DFT results

BaSi2 (P6/mmm); r2SCAN+SOC; density of states within about 0.4 eV of the Fermi energy: 0.520 states/eV per atom
Be4SO3 (Imma); DFT (r2SCAN); volume: 9.0 Å³ per atom
ZnTi(101) surface (P4/mmm), film 4.5 angstroms in thickness; DFT (r2SCAN); mean NN distance: 2.621 Å; slab thickness d between the centres of the outermost atoms: 3.072 Å; closest atom–atom distance: 2.621 Å
In2IrSr (Cmcm); DFT-PBEsol; density of states within about 0.2 eV of the Fermi energy: 0.475 states/eV per atom
Sc3O (R-3c); MACE-MPA-0 (machine-learned potential); Hill-averaged shear modulus G_H: 51.17 GPa; VRH Young's modulus: 129.2 GPa; elastic stiffness constant C11: 159.1 GPa; elastic stiffness constant C12: 63.44 GPa; elastic stiffness constant C13: 51.17 GPa; elastic stiffness constant C33: 168.2 GPa
Zn2IrMg(100) surface (I4/mmm), film 5.7 angstroms in thickness; HISS+SOC (remark: doubtful); density of states within about 0.2 eV of the Fermi energy: 0.348 states/eV per atom
AgPd6Fe2 (C2/m); DFT (LDA) (remark: doubtful: it includes the strain energy of another functional's geometry); formation energy: 0.01 eV per atom
AuV8Ta3 (P3m1), neutral Va_Ta center (next to 1 Au, 3 Ta and 12 V), 36-atom host supercell, chemical potentials taken from the elemental phases; OFR2 (remark: doubtful: it includes the strain energy of another functional's geometry); ΔE_f: 5.13 eV